Calculated properties

According to r²SCAN, La3PdAg (space group P-1) (remark: metallic, and in good metals electrons carry most of the heat) has a K/G of 4.08, a longitudinal sound velocity of 2.77 km s⁻¹, a shear wave velocity of 1.19 km s⁻¹, a Debye-averaged speed of sound of 1.34 km s⁻¹, a θD of 130 K and a minimum lattice thermal conductivity of 0.30 W/(m·K). At the r2SCAN+rVV10 level, C₂₄H₁₆Cu₂FeI₄N₈ (space group P-1) shows a K/G of 2.62, a longitudinal sound velocity of 3.37 km s⁻¹, a shear wave velocity of 1.69 km s⁻¹, a Debye-averaged speed of sound of 1.90 km s⁻¹, a θD of 245 K and a minimum lattice thermal conductivity of 0.71 W/(m·K). At the r²SCAN level, BaMg₂Cu₂ (space group C2/m) (remark: metallic, and in good metals electrons carry most of the heat) shows a K/G of 1.84, a longitudinal sound velocity of 3.74 km s⁻¹, a shear wave velocity of 2.10 km s⁻¹, a Debye-averaged speed of sound of 2.33 km s⁻¹, a θD of 239 K and a minimum lattice thermal conductivity of 0.52 W/(m·K). According to r²SCAN, LaPt3Au2 (space group P6/mmm) (remark: metallic, and in good metals electrons carry most of the heat) has a K/G of 2.79, a longitudinal sound velocity of 3.93 km s⁻¹, a shear wave velocity of 1.94 km s⁻¹, a Debye-averaged speed of sound of 2.17 km s⁻¹, a θD of 240 K and a minimum lattice thermal conductivity of 0.60 W/(m·K).